DFT results

ordered AlP₀.₇₅As₀.₂₅ in Cm, no. 8, (010) slab, 9.8 Å film; rev-vdW-DF2 (remark: doubtful: it includes the strain energy of another functional's geometry); specific surface energy 1.04 J/m2
AuCdSn₂ in P-3m1, no. 164, (10-10) slab, 3.9 Å film; PET-MAD-S 1.6 (machine-learned potential); specific surface energy 0.45 J/m2
Fe₅Ni in Cmmm, no. 65, (010) slab, 3.9 Å film; EAM (force field); specific surface energy 1.49 J/m2
Ni in Fm-3m, (001) surface, 15.8 Å film; WC (remark: doubtful: it includes the strain energy of another functional's geometry); specific surface energy 2.60 J/m2; vs lab value: Ni (Fm-3m): mean surface energy 2.28 J/m² (solid-vapor surface)
Mg₂SnO₄ in Pbam, no. 55, (100) slab, 13.0 Å film; r2SCAN meta-GGA; specific surface energy 1.81 J/m2
hcp Ag in P63/mmc, (0001) surface, 4.7 Å film; EAM (force field); specific surface energy 0.85 J/m2; vs lab value: Ag (Fm-3m): mean surface energy 1.14 J/m² (crystal-vapor)
Ta2NbC3 in Immm, (001) surface, 4.7 Å film; PET-MAD-S 1.6 (machine-learned potential); specific surface energy 3.90 J/m2
Ti₃Pd₅ in P4/mmm, no. 123, (110) slab, 9.3 Å film; PET-OMAD-S (machine-learned potential); specific surface energy 1.61 J/m2
KSrCO₃F in P-6m2, no. 187, (11-20) slab, 5.2 Å film; SevenNet-l3i5+D3(BJ) (machine-learned potential); specific surface energy 0.55 J/m2
YScInN₃ in P3m1, no. 156, (11-20) slab, 10.1 Å film; r2SCAN meta-GGA; specific surface energy 2.15 J/m2
cubic SrF₂, (110) slab, 14.3 Å film; WC (remark: doubtful: it includes the strain energy of another functional's geometry); specific surface energy 0.55 J/m2; vs lab value: SrF2 (fluorite, Fm-3m): surface energy 0.356 J/m² (controlled cleavage)
CoNi₂Si₆ in I4/mmm, no. 139, (100) slab, 7.6 Å film; GGA-PBE (remark: doubtful: it includes the strain energy of another functional's geometry); specific surface energy 1.33 J/m2